Calculations on In2Cu5Ti in P4/mmm, tetragonal with DFT (r2SCAN) yield a modulus of elasticity in shear of 40 GPa and an E-modulus of 107 GPa. Calculations on hydridosilsesquioxane in R-3m, rhombohedral with r2SCAN+D4 yield a modulus of elasticity in shear of 29 GPa and an E-modulus of 73 GPa. With DFT (r2SCAN), we obtain for VLiP in P4/nmm, tetragonal a modulus of elasticity in shear of 44 GPa and an E-modulus of 109 GPa. Calculations on τ-boride Al2Co21B6 with DFT (r2SCAN) yield a modulus of elasticity in shear of 93 GPa and an E-modulus of 245 GPa. With DFT (r2SCAN), we obtain for SnRhFe in F-43m, cubic a modulus of elasticity in shear of 35 GPa and an E-modulus of 98 GPa. With DFT (r2SCAN), we obtain for Hf2ScN2 in Immm, orthorhombic a modulus of elasticity in shear of 113 GPa and an E-modulus of 281 GPa. With DFT (r2SCAN), we obtain for La6ZnSnN2 in Fm-3m a modulus of elasticity in shear of 44 GPa and an E-modulus of 110 GPa. With DFT (r2SCAN), we obtain for Pt4Ru in R-3m, rhombohedral a modulus of elasticity in shear of 72 GPa and an E-modulus of 199 GPa. With DFT (LDA), we obtain for Hf18Si19 in P-4m2, tetragonal a modulus of elasticity in shear of 99 GPa and an E-modulus of 248 GPa. With DFT (r2SCAN), we obtain for NiCu2Al3 in P-3m1 a modulus of elasticity in shear of 68 GPa and an E-modulus of 178 GPa. Calculations on RaSr2O6 in C2/m, monoclinic with DFT (r2SCAN) yield a modulus of elasticity in shear of 38 GPa and an E-modulus of 97 GPa. With DFT (r2SCAN), we obtain for RuCaSi in P4/nmm, tetragonal a modulus of elasticity in shear of 48 GPa and an E-modulus of 118 GPa. With DFT (r2SCAN), we obtain for WCo2N3 in Imm2, orthorhombic a modulus of elasticity in shear of 50 GPa and an E-modulus of 135 GPa. With DFT (r2SCAN), we obtain for Sc2BAs3O12 in P6_3/m, hexagonal a modulus of elasticity in shear of 34 GPa and an E-modulus of 85 GPa. Calculations on SnRh3Ge2 in P6/mmm, hexagonal with DFT (LDA) yield a modulus of elasticity in shear of 94 GPa and an E-modulus of 242 GPa. Calculations on CdPt2Fe in I4/mmm, tetragonal with DFT (r2SCAN) yield a modulus of elasticity in shear of 65 GPa and an E-modulus of 174 GPa.